Zn2Cd2BeSe5 in Imm2 by PET-MAD-S 1.6 (machine-learned potential) -> bulk modulus K 58 GPa
AlGa2Sb3 in F222 by hybrid DFT (HSE06) -> electronic density of states near the Fermi level (within about 0.4 eV) 0.313 states/eV per atom
BaAlZn2Ga2 in P-3m1 by PET-OMat-S (machine-learned potential) -> volume 22.4 Å³ per atom
TiMgN2 in R-3m, at 1.5 GPa by hybrid DFT (HSE06) -> theoretical band gap 1.29 eV